Calculations on the (100) surface of tetragonal CoAlGe in P4/nmm (9.7 Å film) with optB86b-vdW yield a density of states within about 0.2 eV of the Fermi energy of 0.557 states/eV per atom and a largest local spin magnetic moment μ_spin of 0.000 μB. With r2SCAN, we obtain for the (010) surface of orthorhombic PdIrTe3 in Cmc2_1 (10.4 Å film) a density of states within about 0.2 eV of the Fermi energy of 0.646 states/eV per atom. Calculations on orthorhombic CaLaNiCu in Amm2 with vdW-DF-cx yield a density of states within about 0.2 eV of the Fermi energy of 0.764 states/eV per atom and an average Fermi velocity of 3.402 10⁵ m/s. With HSE06, we obtain for monoclinic CuIn3 in P2_1/m a density of states within about 0.2 eV of the Fermi energy of 0.318 states/eV per atom. Calculations on the (110) surface of monoclinic Ag4CuAl3 in P2/m (7.4 Å film) with HSEsol yield a density of states within about 0.2 eV of the Fermi energy of 0.285 states/eV per atom. With HSE06, we obtain for the (110) surface of cubic Bi2Pd in Fm-3m (9.5 Å film) (remark: doubtful) a density of states within about 0.2 eV of the Fermi energy of 0.418 states/eV per atom. With r²SCAN+D3(BJ), we obtain for the (110) surface of monoclinic La8PtAu2 in C2/m (5.0 Å film) a density of states within about 0.2 eV of the Fermi energy of 1.271 states/eV per atom. Calculations on the (100) surface of orthorhombic BaNiGe in Pnma (11.7 Å film) with r²SCAN+SOC yield a density of states within about 0.2 eV of the Fermi energy of 0.746 states/eV per atom. Calculations on tetragonal Ta5Nb4Ru in P4/mmm with HSE06 yield a density of states within about 0.2 eV of the Fermi energy of 0.893 states/eV per atom. Calculations on the (110) surface of cubic Nb2CrMn in Fm-3m (6.5 Å film) with r2SCAN yield a density of states within about 0.2 eV of the Fermi energy of 0.749 states/eV per atom, an electron spin polarization in an energy window around E_F of -35.90 % and a largest local spin magnetic moment μ_spin of 3.025 μB. With HSE06, we obtain for the (100) surface of orthorhombic Y3AsS2 in Immm (3.9 Å film) a density of states within about 0.2 eV of the Fermi energy of 0.639 states/eV per atom. With PBEsol, we obtain for a (0001) slab of V4Mo (about 9 Å thick ({111} on the underlying cubic axes)) a density of states within about 0.2 eV of the Fermi energy of 1.514 states/eV per atom. With PBEsol, we obtain for the (100) surface of tetragonal MgLaRhSi2 in I-4m2 (4.1 Å film) a density of states within about 0.2 eV of the Fermi energy of 0.675 states/eV per atom. With BEEF-vdW, we obtain for tetragonal Sc5Pd4Al in P4/mmm a density of states within about 0.2 eV of the Fermi energy of 0.678 states/eV per atom. Calculations on the (100) surface of tetragonal AuAgIn in I4mm (10.7 Å film) with HSE06 yield a density of states within about 0.2 eV of the Fermi energy of 0.268 states/eV per atom. Calculations on the (100) surface of NbWMo2 in Immm (6.3 Å film) with HISS yield a density of states within about 0.2 eV of the Fermi energy of 0.579 states/eV per atom. With MS-PBEl, we obtain for the (001) surface of tetragonal SnTe3 in P4/nmm (12.9 Å film) (remark: doubtful) a density of states within about 0.2 eV of the Fermi energy of 0.521 states/eV per atom. Calculations on the (001) surface of Pt7Ag5 in C2/m (6.9 Å film) with LDA yield a density of states within about 0.2 eV of the Fermi energy of 0.826 states/eV per atom. Calculations on TiAg4 in I4/m with r²SCAN+SOC (remark: doubtful: the average over energy may be far from the value at the Fermi level itself, and can even change the other way) yield a density of states within about 0.2 eV of the Fermi energy of 0.634 states/eV per atom. With HSE06, we obtain for a (001) film of Pt4NiCu4 (about 7 Å thick (on the ordered crystal's own axes), with Au for the outermost Cu) (remark: doubtful) a density of states within about 0.2 eV of the Fermi energy of 0.607 states/eV per atom. With PBEsol, we obtain for the (11-20) surface of rhombohedral Zn3Al in R-3m (4.2 Å film) a density of states within about 0.2 eV of the Fermi energy of 0.335 states/eV per atom. Calculations on tetragonal MnFe4PtNi4 in P4mm with HSE06 yield a density of states within about 0.2 eV of the Fermi energy of 0.434 states/eV per atom, an electron spin polarization in an energy window around E_F of -47.53 % and a largest local spin magnetic moment μ_spin of 3.878 μB. With r2SCAN, we obtain for the (100) surface of MgLaY in I4mm (7.5 Å film) a density of states within about 0.2 eV of the Fermi energy of 1.193 states/eV per atom. With HSE06, we obtain for the (11-20) surface of trigonal Ta2W3Mo4 in P-3m1 (6.7 Å film) a density of states within about 0.2 eV of the Fermi energy of 0.704 states/eV per atom.